First-principles data

crystal; system; functional; remark; result
Si-terminated (0001) surface of 4H-SiC with one hydrogen atom adsorbed on each terminal Si; "surface Si atom (bonded to 3 C, and to F of the adsorbate; level with the adsorbate-free surface's top heavy atom; one of 2 alike) beside reacted ClF3 (split into ClF (with no bond to the surface) and 2 × F (on Si)), areal coverage of 1.02 per square nanometer"; r2SCAN+rVV10; other products may be lower; "d_min(Si–C) 1.86 Å; largest bond length d(Si–C) 1.87 Å; bond length between surface Si and adsorbate F 1.60 Å"
pristine Re(0001); "Si atom (in C3H9Si; bonded to 3 C, and to 3 Re of the surface) of the adsorbed product of the step SiMe3(NMe2) → SiMe3* + NMe2*, areal coverage of 0.95 per square nanometer"; r2SCAN+rVV10; the product may have lower forms; "d_min(Si–C) 1.91 Å; largest bond length d(Si–C) 1.92 Å; smallest r(Si–Re) to a substrate atom 2.60 Å; largest Si(adsorbate)–Re(surface) bond distance 2.65 Å; height above the topmost non-hydrogen atom of the adsorbate-free surface 2.1 Å"